crystal	symmetry	system	theory	EA [eV]
low-temperature La₂WO₆	-	(100) face, a half layer of La₄O₂ termination above 4 O, from the bulk band edges	r2SCAN meta-GGA	2.0
CdSiN₂	#33	(010) face, N termination above CdSi, from the bulk band edges	r2SCAN meta-GGA	3.8